Simulation summary

According to DFT (r2SCAN), Mg2Ni3Ga (space group R-3m) has a plasma frequency of 3.8 eV, a r.m.s. band velocity at the Fermi level of 0.46 ×10⁶ m/s, a logarithmic average phonon frequency ω_log of 20 meV, a ħω̄_2 of 23 meV, an Eliashberg function moment 2∫ω α²F(ω) dω of 77 meV² and a phonon energy at 50% of the integrated e-ph coupling strength λ of 21 meV.